First-principles data

Calculations on Sb2CuCS2 in P3m1 with SevenNet-0 (machine-learned potential) (remark: doubtful: it relaxed to a cell whose proportions differ from the given one's by over 8%) yield a lowest optical-branch frequency at the BZ center (negative for an imaginary mode) of -55.40 cm^-1.